Calculations on C49 zirconium disilicide (+2.25% uniaxial strain along [100], other dimensions held) with DFT (PBEsol) yield an E(ε) − E(0) of 6.259 meV atom⁻¹ and a σ_uniaxial (tensile > 0) of 5.366 GPa.
With DFT-LDA, we obtain for Hf1 O4 Sn1 (Pmn21) (+3% uniaxial strain along [001], other dimensions held) an E(ε) − E(0) of 8.521 meV atom⁻¹ and a σ_uniaxial (tensile > 0) of 7.352 GPa.
Calculations on ordered Hf0.5Ti0.5O2 (P-421m) (+0.8% biaxial strain in the (001) plane) with MS2 yield an E(ε) − E(0) of 1.619 meV atom⁻¹ and a mean in-plane stress (negative in compression) of 3.041 GPa.
Calculations on C1 Cr2 Sc2 Si2 (C2/m) (+2% uniaxial strain along [001]) with SevenNet-l3i5 (machine-learned potential) (remark: doubtful: it relaxed to a cell whose proportions differ from the given one's by over 8%) yield an E(ε) − E(0) of 1.892 meV atom⁻¹ and a σ_uniaxial (tensile > 0) of 2.205 GPa.
Calculations on Pb4 S3 Se2 Sn1 (I4/mmm) (+2% uniaxial strain along [110]) with DFT (PBEsol) yield an E(ε) − E(0) of 4.214 meV atom⁻¹ and a σ_uniaxial (tensile > 0) of 2.491 GPa.
With WC, we obtain for silver aluminum sulfide (AgAlS2) (P3m1) (+1% uniaxial strain along [11-20]) an E(ε) − E(0) of 0.582 meV atom⁻¹ and a σ_uniaxial (tensile > 0) of 0.989 GPa.
Calculations on ordered Cd0.4Hg0.6S (R3m) (+1.2% uniaxial strain along [1-100]) with Stillinger-Weber (force field) yield an E(ε) − E(0) of 0.925 meV atom⁻¹ and a σ_uniaxial (tensile > 0) of 0.992 GPa.
With MACE-MPA-0 (machine-learned potential), we obtain for Mg2 N3 P1 (Cmc21) (+1.5% uniaxial strain along [001], other dimensions held) an E(ε) − E(0) of 1.669 meV atom⁻¹ and a σ_uniaxial (tensile > 0) of 3.249 GPa.
Calculations on Co1 Pd2 (Immm) (+2.25% biaxial strain in the (001) plane, other dimensions held) with MEAM (force field) yield an E(ε) − E(0) of 23.68 meV atom⁻¹ and a mean in-plane stress (negative in compression) of 11.74 GPa.
With MACE-MPA-0 (machine-learned potential), we obtain for antiperovskite Ba3SnO (Pm-3m) (+2.4% biaxial strain in the (110) plane) an E(ε) − E(0) of 8.961 meV atom⁻¹ and a mean in-plane stress (negative in compression) of 1.728 GPa.
Calculations on Cd1 Hg4 S2 Se4 Zn1 (Cm) (+1.5% biaxial strain in the (100) plane) with r2SCAN meta-GGA yield an E(ε) − E(0) of 2.794 meV atom⁻¹ and a mean in-plane stress (negative in compression) of 1.144 GPa.
Calculations on Hf1 P1 Rh1 (Pnma) (+3% biaxial strain in the (001) plane, other dimensions held) with DFT (PBEsol) yield an E(ε) − E(0) of 38.82 meV atom⁻¹ and a mean in-plane stress (negative in compression) of 13.09 GPa.
With SevenNet-0 (machine-learned potential), we obtain for La3 Lu2 O9 Y1 (P3m1) (-2% biaxial strain in the (10-10) plane) an E(ε) − E(0) of 1.961 meV atom⁻¹ and a mean in-plane stress (negative in compression) of -1.265 GPa.
With CHGNet 0.3.0 (machine-learned potential), we obtain for Co3 Fe2 (P3m1) (-2% uniaxial strain along [0001]) an E(ε) − E(0) of 1.643 meV atom⁻¹ and a σ_uniaxial (tensile > 0) of -2.801 GPa.
Calculations on wurtzite indium nitride (P63mc) (+4.5% shear strain between [11-20] and [1-100]) with r2SCAN+D3(BJ) yield an E(ε) − E(0) of 5.466 meV atom⁻¹ and a shear stress of 2.508 GPa.
With MACE-MPA-0 (machine-learned potential), we obtain for Cu1 V2 (Fmmm) (+2.4% biaxial strain in the (001) plane) an E(ε) − E(0) of 10.30 meV atom⁻¹ and a mean in-plane stress (negative in compression) of 5.058 GPa.
With GFN1-xTB (tight binding), we obtain for ruthenium dioxide (RuO2) (C2/m) (+0.5% biaxial strain in the (001) plane) an E(ε) − E(0) of 0.396 meV atom⁻¹ and a mean in-plane stress (negative in compression) of 0.981 GPa.
Calculations on Co1 Ge2 Ir1 Ta2 (Pmc21) (+2.4% biaxial strain in the (100) plane, other dimensions held) with MACE-MPA-0 (machine-learned potential) yield an E(ε) − E(0) of 28.62 meV atom⁻¹ and a mean in-plane stress (negative in compression) of 11.87 GPa.
Calculations on Mg1 O3 Zn2 (P3m1) (+2.4% uniaxial strain along [11-20]) with r2SCAN+D3(BJ) yield an E(ε) − E(0) of 2.493 meV atom⁻¹ and a σ_uniaxial (tensile > 0) of 2.823 GPa.
With PET-OMat-S (machine-learned potential), we obtain for Ba1 Sn2 Te3 (P-3m1) (+1.2% uniaxial strain along [0001]) an E(ε) − E(0) of 0.569 meV atom⁻¹ and a σ_uniaxial (tensile > 0) of 0.405 GPa.
With DFT (PBEsol), we obtain for CuGaTeS (Cc) (-1% biaxial strain in the (001) plane) an E(ε) − E(0) of 1.214 meV atom⁻¹ and a mean in-plane stress (negative in compression) of -0.850 GPa.
Calculations on Ge3 Nb2 Si1 Ta4 Zr2 (I4mm) (+1.6% uniaxial strain along [001], other dimensions held) with PET-OMAD-S (machine-learned potential) yield an E(ε) − E(0) of 4.298 meV atom⁻¹ and a σ_uniaxial (tensile > 0) of 4.923 GPa.
Calculations on Ce1 Mg4 Nd1 Si4 (I4/mmm) (+2.25% shear strain between [110] and [001]) with PET-OMat-S (machine-learned potential) yield an E(ε) − E(0) of 1.352 meV atom⁻¹ and a shear stress of 0.930 GPa.
With DFT (PBEsol), we obtain for 2H-strontium nickelate (+2.4% biaxial strain in the (11-20) plane, other dimensions held) an E(ε) − E(0) of 10.51 meV atom⁻¹ and a mean in-plane stress (negative in compression) of 5.664 GPa.
Calculations on Ba2 La1 O6 Ta1 (P21/c) (-1.2% biaxial strain in the (010) plane) with DFT (PBEsol) yield an E(ε) − E(0) of 3.400 meV atom⁻¹ and a mean in-plane stress (negative in compression) of -2.740 GPa.
Calculations on ZrSnS2Se2 (Cm) (+3% biaxial strain in the (010) plane) with DFT (PBEsol) yield an E(ε) − E(0) of 8.894 meV atom⁻¹ and a mean in-plane stress (negative in compression) of 1.978 GPa.
With PET-OMat-S (machine-learned potential), we obtain for HfZrCo2Zn2 (Amm2) (+1.5% shear strain between [010] and [100]) an E(ε) − E(0) of 0.972 meV atom⁻¹ and a shear stress of 1.366 GPa.
With r2SCAN meta-GGA, we obtain for ordered InP0.6Sb0.4 (Imm2) (+4.5% biaxial strain in the (001) plane, other dimensions held) an E(ε) − E(0) of 40.94 meV atom⁻¹ and a mean in-plane stress (negative in compression) of 4.543 GPa.
With r2SCAN meta-GGA, we obtain for Ba2 Br2 Mg1 S2 (I4/mmm) (+3.6% biaxial strain in the (001) plane, other dimensions held) an E(ε) − E(0) of 21.32 meV atom⁻¹ and a mean in-plane stress (negative in compression) of 3.050 GPa.
With GFN1-xTB (tight binding), we obtain for ordered Si0.5Sn0.5 (P63mc) (+3% biaxial strain in the (0001) plane, other dimensions held) an E(ε) − E(0) of 21.07 meV atom⁻¹ and a mean in-plane stress (negative in compression) of 3.860 GPa.
Calculations on Cu2TiSe2Te (Imm2) (+3% biaxial strain in the (001) plane, other dimensions held) with DFT (PBEsol) yield an E(ε) − E(0) of 15.97 meV atom⁻¹ and a mean in-plane stress (negative in compression) of 3.737 GPa.
With MACE-MPA-0 (machine-learned potential), we obtain for rhombohedral BiAlO3 (R3c) (+2% biaxial strain in the (10-10) plane) an E(ε) − E(0) of 5.066 meV atom⁻¹ and a mean in-plane stress (negative in compression) of 3.186 GPa.